DFT results

gas-phase reaction YF3 + NH3 → YF2(NH2) + HF by ωB97M(2)//PBE0-D3(BJ) (remark: not checked against measurements) => molar enthalpy of reaction, Δ_rH_m, at 298 K 127.3 kJ mol⁻¹
amorphous Si3N4, one N2 molecule, at one cell's lowest site, centred 2.61 Å from the nearest atom of the undisturbed glass, closest contact N to Si 2.21 Å by rev-vdW-DF2 on r2SCAN+rVV10 geometries (remark: not checked against measurements; a learned potential made the glass; for the intact gas, which may also react with the glass) => solution energy (relative to the free gas, negative if bound) 0.61 eV
Si(111) with a full layer of H, one on each top Si atom, etch step (*Si)SiF3 + F2(g) → *SiF + SiF4(g) (F2 breaking the last Si-Si back bond), 1.15 nm² surface cell by rev-vdW-DF2//r2SCAN+rVV10 (remark: not checked against measurements) => overall reaction energy, separated reactants to separated products -7.50 eV
amorphous oxide of Ga and Zn in the atomic ratio 1:5, Ga atom (bonded to 4 O; 3.92 Å from the defect) at interstitial H (charge -1; as H on metal; nearest metals Zn at 1.6 Å, Zn at 2.7 Å, Zn at 2.8 Å, Zn at 3.0 Å and Zn at 3.2 Å) by r2SCAN (remark: such values missed their lab check; a learned potential made the glass; usually not the lowest form at this charge; includes a lasting rearrangement of the glass) => ⁷¹Ga C_Q 22.7 MHz, asymmetry parameter η of the electric field gradient tensor 0.26
SiH3(NiPr2) adsorbed on bare Mo(110), coverage 0.89 per nm², intact by rev-vdW-DF2 (remark: the same calculation in r2SCAN+rVV10 missed its lab check; at best metastable, as a reacted form is lower in r2SCAN+rVV10) => adsorption energy, defined as E(adsorbate/surface) − E(surface) − E(free adsorbate) -2.79 eV
ZnO, layered hexagonal, buckling suppressed by constraint, Sr dopant on 8.33% of cation sites, fully relaxed Zn44Sr4O48 supercell, one special quasi-random structure by HSE06 on r2SCAN+rVV10 geometries (remark: not checked against measurements) => ΔE vs. wurtzite (B4) 137.6 meV per formula unit
Pd4Zr3 (space group #148), at the r2SCAN equilibrium geometry by LAK => a-axis ρ₀λ figure of merit in the constant-mean-free-path approximation 26.8 ×10⁻¹⁶ Ω m², ρλ along the c axis at constant λ 15.1 ×10⁻¹⁶ Ω m², ρ×λ figure of merit (constant mean free path, from the isotropic average of the conductivity tensor) 21.3 ×10⁻¹⁶ Ω m²
gas-phase dissociative ionization e⁻ + nPrSH → CH3CH2CH2S⁺ (rearranged) + H + 2 e⁻, parent molecule: 1-propanethiol by B2GP-PLYP-D3(BJ)//ωB97X-D3(BJ) (remark: not checked against measurements) => thermodynamic energy threshold E_thr at 0 K 10.51 eV